r²SCAN predicts that C2Ti2Zr (R-3m, no. 166) has a ρ of 5.21 g/cc, an E_compound − E_competing phases of 96 meV per atom, an energy of cohesion of 6.86 eV per atom and a density of states at the Fermi level of 0.58 per eV per atom.